{"compound": "Ga5P2As2Sb", "space_group": "I-4m2", "system": "(100) surface, 8.0 Å film", "method": "GGA-PBEsol", "ionization potential [eV]": 4.64}
{"compound": "AlLiS₂(112̄0) surface", "space_group": "R3m", "system": "9.4 Å film", "method": "GGA-PBEsol", "electron affinity (EA) [eV]": 3.96}
{"compound": "molysite (FeCl3)", "space_group": "R-3", "experiment": "a = 6.06 Å (hR8, hexagonal axes), density = 2.9 g/cm³ (given as specific gravity)", "method": "rVV10", "remark": "not the ground state", "lattice parameter along the a axis [Å]": 6.112, "c [Å]": 17.21, "mass density [g/cc]": 2.902, "⟨dNN⟩ [Å]": 2.405, "mean layer spacing [Å]": 5.737}
{"compound": "B2 RuAl(110) surface", "system": "10.6 Å film", "method": "r²SCAN", "remark": "doubtful: it includes the strain energy of another functional's geometry", "E_surf [J/m^2]": 2.47}
{"compound": "beta-Pt₂Si", "method": "rSCAN", "density of states N(E) averaged over approximately EF ± 0.4 eV [states/eV per atom]": 0.187}
{"compound": "SnS₂", "system": "two-dimensional crystal", "method": "PET-MAD-S 1.6+D3(BJ) (machine-learned potential)", "mean 2D Young's modulus [N/m]": 69.33}
{"compound": "InGa3Se3S", "space_group": "P3m1", "system": "neutral Se vacancy (site 3 of 3), 32-atom cell", "method": "HSE06@PBE", "computed largest eigenvalue gap in the neighborhood of the Fermi level [eV]": 0.592, "computed HOMO-LUMO energy gap ΔEHL [eV]": 0.592}
{"compound": "NbVS₄(010) surface", "space_group": "Cmmm", "system": "4.1 Å film", "method": "vdW-DF-cx", "density of states N(E) averaged over approximately EF ± 0.2 eV [states/eV per atom]": 1.200}